DFT results

rev-vdW-DF2//r²SCAN+rVV10 gives the reaction O-H* + O-InMe2* → (O)2InMe* + CH4 (later ligand exchange; following O-H* + InMe3 → O-InMe2* + CH4; the grafted In is bonded to one O and one OH of the surface) on hydroxylated bixbyite In2O3(111), with 3.4 bridging OH per nm² (1.78 nm² cell) (remark: r2SCAN+rVV10 missed its lab check on barriers; a lower path may exist) an Ea of 1.32 eV and a reverse activation energy from an intermediate of 0.94 eV.
HSE06-D3(BJ)//r²SCAN+rVV10 gives the ligand transfer F* + BCl3 → Cl* + BFCl2, which hands Cl to a top Hf atom (originally bonded to 6 F) on amorphous HfF4 (1.39 nm² cell) (remark: r2SCAN+rVV10 missed its lab check on barriers; a ligand has nearly transferred in the adsorbed state; a lower path may exist; much of the barrier may be the way back from a partly reacted state; one site of one small amorphous model) a barrier height measured from the adsorbed state of 0.15 eV.